Simulation summary

Formula	Space group	System	Method	Calculated largest energy gap near the Fermi level [eV]	Calculated HOMO-LUMO energy gap ΔE$_{HL}$ [eV]
HgZn3S4	Pmn21	B substituting for Zn (site 1 of 2), 8.33% B	HSE06	2.181	0.000